Calculated properties

a-InGaZnO4, Zn atom (bonded to 5 O; 3.78 Å from the defect) at interstitial H (charge -1; as H on metal; nearest metals In at 1.8 Å, In at 2.0 Å, Ga at 3.0 Å, Ga at 3.0 Å and In at 3.1 Å)
functional: DFT-r2SCAN
remark: not checked against measurements; a learned potential made the glass; usually not the lowest form at this charge; includes a lasting rearrangement of the glass; without the cell's charged background, about 0.2 eV higher per unit of positive charge; with the core hole its sign may differ
initial-state Zn 1s binding-energy shift (relative to its element's mean in the defect-free film): 0.23 eV
initial-state Zn 1s binding-energy shift (relative to the same atom without the defect): 0.26 eV